thermal ALD of Ru on Ru(0001) from Ru(C2H5)Cp(CO)2, then H2O (doses: 10 Pa for 2 s then 100 Pa for 10 s, with 5 s purges) was studied in a mean-field microkinetic model on RPBE//rev-vdW-DF2 (worse than guessing on published processes) (remark: this model missed its lab check; the model has no sink for the precursor's carbon, so any that stays limits growth; no growth of Ru, with solid C favoured; that may be false, as this functional puts deposition too far uphill), where its net Ru growth per cycle (300 °C) equals 0.061 atoms/nm².